DFT results

According to r2SCAN+rVV10, polar orthorhombic (Pca21) ZrO2 with Sc on 6.25% of the cation sites and H on 3.12% of the anion sites (stress-free, one quasi-random Zr30Sc2O62H2 cell, lowest unconstrained path found for polarization reversal in 32 formula units) (remark: not checked against measurements; its saddle is one of uniform reversal) has a switching barrier of 39.8 meV per formula unit.

At the BEEF-vdW on rescaled rev-vdW-DF2 geometries level, a single Pd_Rh defect on a site 2.2 Å under the stepped (211) surface of Rh (remark: the same calculation in rev-vdW-DF2 missed its lab check on pure metals) shows a substitution energy (Pd taken from solid Pd, Rh returned to solid Rh) of 0.28 eV and a segregation energy (from the like site 4.5 Å deep, negative if this site is favored) of -0.04 eV.

According to r2SCAN + one-dimensional multiphonon theory with HSE06 coupling, the V_Si-S_C associate in 4H-silicon carbide (on a hexagonal C lattice site and a quasi-cubic Si lattice site, total spin moment 2 μB in the 0 charge state and 1 μB in the -1 charge state) (remark: the spin is unsure; from an extrapolated curve; other routes probably dominate; such values missed their lab check badly, and real capture can be far faster) has a direct multiphonon capture cross-section at 300 K (hole capture at charge -1) of 3.2e-20 cm².

According to DFT-HSE06, a Ga atom (bonded to 3 N at 1.91 to 1.93 Å and 1 F at 1.91 Å; bonded to the added F; 1.1 Å into the GaN from the interface at the Ga face (0001) of GaN) at an O vacancy with added 2 F (charge 0; 0.7 Å into the amorphous Al2O3 from the interface at the Ga face (0001) of GaN) in a stack of Al₂O₃/GaN(0001) interface (remark: one small model of the interface; the glass has partly ordered) has an intrinsic-atomic-orbital (IAO) charge of Ga (ground state) of 0.99 e.

At the DFT-r2SCAN level, Be_i in a-SiN:H ([H] = 20 at.%) (averaged over the lowest-energy site in each cell) (remark: not checked against measurements; the glass is a bond-switching model; the guest binds to a flaw of the glass in some cells) shows a transition level above valence band (+2/0) of 1.03 eV.

At the DFT-r2SCAN level, an O atom (neighbours Ga at 1.84 Å (which has 3 O), Ga at 1.90 Å (4 O), Zn at 1.96 Å (4 O); 2.84 Å from the defect) at an O vacancy holding one H (charge +1; as H on metal; the missing O was bonded to 1 Ga and 3 Zn; nearest metals Ga at 1.9 Å, Zn at 2.1 Å, Zn at 2.7 Å, Ga at 2.8 Å and Zn at 3.1 Å) in a-Ga-Zn-O (cation ratio Ga:Zn = 1:1) (remark: not checked against measurements; a learned potential made the glass; without the cell's charged background, about 0.2 eV higher per unit of positive charge; with the core hole its sign may differ) shows an initial-state O 1s binding-energy shift (relative to its element's mean in the defect-free film) of 0.23 eV and an initial-state O 1s binding-energy shift (relative to the same atom without the defect) of 0.43 eV.

According to HSE06-D3(BJ)//r2SCAN+rVV10, the etch step *AsH2 + *AsH → *As + AsH3(g) (AsH3 forming from AsH2 and a neighbouring AsH; once the site has reacted with 3 HBr) on clean (110) facet of In₀.₅Ga₀.₅As (simulation cell of 1.46 nm²) (remark: its k-points omit Γ, so the gap may be too wide; the alloy is an ordered stand-in; the product's form varies between like surfaces) has a theoretical gap of the thin slab with its surface states (after the step, with any gaseous product gone) of 1.99 eV, a highest occupied level of the slab (after the step, with any gaseous product gone, relative to vacuum) of -6.42 eV and a lowest unoccupied level of the slab (after the step, with any gaseous product gone, relative to vacuum) of -4.43 eV.

According to DFT-r2SCAN, diffusion of the pair of substitutional Ni and a vacancy on Ru sites in bulk CsCl-type RuAl (remark: not checked against measurements) has a migration barrier of 2.16 eV.

At the DFT-r2SCAN level, Fe_Ti in anatase titanium dioxide (#141) (M_tot = 3 μ_B at q = +1, M_tot = 4 μ_B at q = 0) (remark: the same atoms are lower as another defect; the host itself traps this carrier about as well; this method missed its lab check) shows a transition level above valence band (+1/0) of 0.91 eV and a transition level below conduction band (+1/0) of 1.62 eV.

At the r2SCAN ΔSCF on r2SCAN+rVV10 geometries level, a surface F atom (bonded to Si of the adsorbate; level with the adsorbate-free surface's top heavy atom) beside reacted SiMe3Cl (split into C3H9Si (on F) and Cl (on Zn)) on fluorinated wurtzite ZnO(10-10), with 11.9 F per nm² (coverage 0.75 per nm²) (remark: its lab check passed, but had no case like this; the surface is metastable, as it has a lower form; other products may be lower) shows a core-level F 1s binding energy (from the vacuum level of the adsorbate-free surface, calibrated to one measured line) of 692.19 eV.

According to PBEsol (partly with r2SCAN force constants) + T-matrix and Boltzmann transport, Sn_Te in zinc telluride (#216) (1×10²⁰ cm⁻³ of defects in the -2 charge state, neglecting phonon-carrier scattering) (remark: the same calculation in r2SCAN missed its lab check on dopants that give free carriers; the defect's scattering is probably a little low; the change in the bonds probably reaches beyond the atoms calculated) has a lattice thermal conductivity at 200 K of 21.3 W/(m K), a lattice thermal conductivity at 400 K of 11.2 W/(m K) and a lattice thermal conductivity at 600 K of 7.12 W/(m K).

According to DFT-r2SCAN, an In atom (bonded to 6 O at 2.13 to 2.30 Å) in a-In-Zn-O (cation ratio In:Zn = 2:1) (melt-quench model no. 5, without defects) (remark: such values missed their lab check, which had only other elements; a learned potential made the glass) has a quadrupole coupling C_Q of ¹¹⁵In of -111 MHz and a field-gradient asymmetry η of 0.82.